DFT results

Formula & System & Theory & Remark & Mean initial-state In 1s binding-energy shift (of the 3 bonded to 4 O, relative to the mean of all) [eV] & Mean initial-state In 1s binding-energy shift (of the 24 bonded to 5 O, relative to the mean of all) [eV] & Mean initial-state In 1s binding-energy shift (of the 21 bonded to 6 O, relative to the mean of all) [eV] \\
\hline
a-InGaZnO (In:Ga:Zn = 4:1:1) & 48 In atoms, defect-free, melt-quenched sample 1 & r2SCAN & not checked against measurements; a learned potential made the glass & 0.35 & 0.04 & -0.10 \\